First-principles data

Crystal; Space group; Theory; Remark; Result
Ba2ZnO2Br2; C2/m; rVV10; doubtful; hole effective mass m_h* harmonically averaged over directions 2.155 m0
Ag2 Ra1 S4 Si1; I-42m, No. 121; r2SCAN+D3(BJ); -; hole effective mass m_h* harmonically averaged over directions 0.560 m0
KRb3BeP2; R3m; DFT (LDA); -; "hole effective mass m_h* harmonically averaged over directions 1.742 m0; mixing energy relative to Rb4BeP2 and K4BeP2 in the R-3m structure 6.130 meV per atom"
O8 P2 Sr1 V1; C2/m, No. 12; DFT-HSE06; doubtful; hole effective mass m_h* harmonically averaged over directions 2.710 m0
Rb1 Rh1 Se2; R3m, No. 160; TASK; -; hole effective mass m_h* harmonically averaged over directions 1.226 m0
Ca3Bi2Se6; R-3m; mTASK; -; hole effective mass m_h* harmonically averaged over directions 0.689 m0
ordered Cs0.5K1.5Se; P-4m2, No. 115; DFT-PBEsol; -; "hole effective mass m_h* harmonically averaged over directions 1.989 m0; polycrystalline shear modulus in the Voigt-Reuss-Hill approximation 6.32 GPa; VRH Young's modulus 16.78 GPa; stiffness matrix element C11 25.24 GPa; stiffness matrix element C12 13.37 GPa"
As2 O8 Zn3; P-1, No. 2; DFT-r2SCAN; -; hole effective mass m_h* harmonically averaged over directions 1.694 m0
Sc2InY3N6; P-3m1; DFT-PBEsol; -; "hole effective mass m_h* harmonically averaged over directions 0.549 m0; polycrystalline shear modulus in the Voigt-Reuss-Hill approximation 118.0 GPa; VRH Young's modulus 291.5 GPa; stiffness matrix element C11 355.9 GPa; stiffness matrix element C12 104.2 GPa"
AgAlSeS; I212121; DFT-PBEsol; doubtful; hole effective mass m_h* harmonically averaged over directions 0.539 m0
Cs4Au2PAs; Amm2; r2SCAN+D4; -; hole effective mass m_h* harmonically averaged over directions 0.907 m0
BaTiAs2O8; P-3m1; DFT-r2SCAN; -; hole effective mass m_h* harmonically averaged over directions 1.819 m0
LiTaSe3; R3c; r2SCAN+D3(BJ)-ATM; -; hole effective mass m_h* harmonically averaged over directions 0.459 m0
Al1 O3 Y1; Imma, No. 74; r2SCAN+D3(BJ)-ATM; doubtful; hole effective mass m_h* harmonically averaged over directions 1.020 m0
Ag2 Se4 Si1 Zn1; I-4, No. 82; r2SCAN+rVV10; doubtful; hole effective mass m_h* harmonically averaged over directions 0.425 m0
Al4BP5; R3m; MN15-L; -; hole effective mass m_h* harmonically averaged over directions 0.411 m0
K2Na2HgAs2; R-3m; PBEsol+SOC; -; "hole effective mass m_h* harmonically averaged over directions 1.058 m0; polycrystalline shear modulus in the Voigt-Reuss-Hill approximation 5.58 GPa; VRH Young's modulus 15.20 GPa; stiffness matrix element C11 30.58 GPa; stiffness matrix element C12 9.62 GPa"
Ba1 Se3 Si1; C2/m, No. 12; AM05; doubtful; hole effective mass m_h* harmonically averaged over directions 0.927 m0
Al4TeS5; P1; r2SCAN+D3(BJ); doubtful; hole effective mass m_h* harmonically averaged over directions 1.270 m0
Hg1 S1 Te2 Zn2; Imm2, No. 44; TASK; -; hole effective mass m_h* harmonically averaged over directions 0.263 m0
C1 Cs1 F1 O3 Sn1; P-6m2, No. 187; DFT (LDA); -; hole effective mass m_h* harmonically averaged over directions 0.592 m0
Br1 Cl5 Cs1 Li1 Te1; P1, No. 1; LAK; doubtful; hole effective mass m_h* harmonically averaged over directions 8.758 m0
Ba3 Ni1 O4; I4/mmm, No. 139; GAM; doubtful; hole effective mass m_h* harmonically averaged over directions 3.509 m0
Cd4MgS5; I-4m2; DFT-PBEsol; -; "hole effective mass m_h* harmonically averaged over directions 0.381 m0; polycrystalline shear modulus in the Voigt-Reuss-Hill approximation 17.67 GPa; VRH Young's modulus 48.30 GPa; stiffness matrix element C11 90.60 GPa; stiffness matrix element C12 38.00 GPa"
Be1 Cu2 S3 Se1 Sn1; P1, No. 1; PBEsol+D3(BJ); -; hole effective mass m_h* harmonically averaged over directions 0.311 m0
Ag1 Al1 Ga1 Li1 S4; I-4, No. 82; vdW-DF2; -; "hole effective mass m_h* harmonically averaged over directions 1.279 m0; polycrystalline shear modulus in the Voigt-Reuss-Hill approximation 21.65 GPa; VRH Young's modulus 56.63 GPa; highest Γ-point phonon frequency of the simulation cell 412.7 1/cm; mixing energy relative to LiAgAl2S4 and LiAgGa2S4 in the I-42m structure 0.663 meV per atom; Poisson's ratio from the Hill-averaged bulk and shear moduli 0.308"
Cs2 O4 W1; I-42m, No. 121; DFT-PBEsol; doubtful; hole effective mass m_h* harmonically averaged over directions 6.090 m0
As1 In2 Li1 S2; I-4m2, No. 119; LAK; -; hole effective mass m_h* harmonically averaged over directions 0.398 m0
La2InGaO6; R-3; DFT-PBEsol; -; "hole effective mass m_h* harmonically averaged over directions 1.470 m0; highest Γ-point phonon frequency of the simulation cell 657.5 1/cm"
ordered InP0.2As0.6Sb0.2; Imm2, No. 44; AK13; -; hole effective mass m_h* harmonically averaged over directions 0.127 m0
Cs2 F5 Ni1; P4/mmm, No. 123; DFT-PBEsol; doubtful; hole effective mass m_h* harmonically averaged over directions 0.856 m0
Cd1 Mg3 S6 Zn2; P3m1, No. 156; DFT-PBEsol; -; "hole effective mass m_h* harmonically averaged over directions 0.598 m0; polycrystalline shear modulus in the Voigt-Reuss-Hill approximation 21.15 GPa; VRH Young's modulus 57.10 GPa; stiffness matrix element C11 92.40 GPa; stiffness matrix element C12 50.48 GPa"